Calculated properties

- C2/m BiSe2(100) on F-43m GaSb(110): r2SCAN+rVV10 with HSE06 band edges valence offset (film less substrate) -0.546 eV, conduction offset (film less substrate) -0.217 eV
- SrO(100)/KLaO$_{2}$(10$\bar{1}$4) interface, coincidence cell 2: r2SCAN+rVV10 with HSE06 band edges valence offset (film less substrate) 0.373 eV, conduction offset (film less substrate) 0.0178 eV
- Fm-3m NdN(100) on P-3m1 MgBe2N2(0001): r2SCAN+rVV10 with HSE06 band edges (remark: 4f levels left out) valence offset (film less substrate) 1.03 eV, conduction offset (film less substrate) -3.90 eV
- I41/amd LuVO4(110) on Fm-3m CaSe(100): r2SCAN+rVV10 with HSE06 band edges valence offset (film less substrate) -3.68 eV, conduction offset (film less substrate) -2.10 eV
- La$_{4}$Ti$_{3}$O$_{12}$(01$\bar{1}$2)/rhombohedral MoS$_{2}$(0001) interface, coincidence cell 2: r2SCAN+rVV10 with HSE06 band edges valence offset (film less substrate) -0.0566 eV, conduction offset (film less substrate) 3.03 eV
- GaS(0001)/NaInSe$_{2}$(10$\bar{1}$1) interface, coincidence cell 2: r2SCAN+rVV10 with HSE06 band edges valence offset (film less substrate) -0.665 eV, conduction offset (film less substrate) -0.169 eV
- ThOSe(001)/MoSe$_{2}$(0001) interface, coincidence cell 2: r2SCAN+rVV10 with HSE06 band edges valence offset (film less substrate) -0.871 eV, conduction offset (film less substrate) -0.961 eV
- BAs(110)/GaAs(100) interface, coincidence cell 2: r2SCAN+rVV10 with HSE06 band edges valence offset (film less substrate) -0.0102 eV, conduction offset (film less substrate) 0.438 eV